hydroxylated α-cristobalite SiO₂(101) (single silanols, 4.9 OH/nm²), band of the O-H stretch of weakly hydrogen-bonded OH bonded to Si (the higher in wavenumber of 2 such; 2 modes per cell) at the reacting site before the step Zr-O-H* + HfCl4 → Zr-O-HfCl3* + HCl (earlier: ZrCl4 binds at O-H and loses Cl as HCl, then H2O replaces the grafted group's Cl with OH, releasing HCl (three times)), 1.6 nm² cell; r2SCAN+rVV10 (remark: such values missed their lab check in r2SCAN+rVV10); intensity-weighted ⟨ν̃_harm⟩ 3762 cm-1; vibrational wavenumber in the harmonic approximation with hydrogen exchanged for deuterium 2740 cm-1
hydroxylated monoclinic HfO2(001), with 7.6 bridging OH per nm², loss peak (mostly the O-H stretch of weakly hydrogen-bonded OH bonded to two Hf) in the infrared difference spectrum (after less before, reacting groups only, field normal to the surface, 20 cm-1 line width) of the step O-H* + O-HfCl3* → (O)2HfCl2* + HCl (earlier: HfCl4 binds at O-H and loses Cl as HCl; one surface proton had also moved), 1.1 nm² cell; r2SCAN+rVV10 (remark: such values missed their lab check in r2SCAN+rVV10; the product may have lower forms); harmonic frequency 3731 cm-1